DFT results

HSE06+BSE gives MgSc2GeO6 in P-6m2 a RI at 589 nm (incl. excitons) of 2.086.
GGA-PBEsol predicts that RbErS<sub>2</sub> in P6<sub>3</sub>/mmc has a net spin moment of 0.7 Bohr magnetons per atom.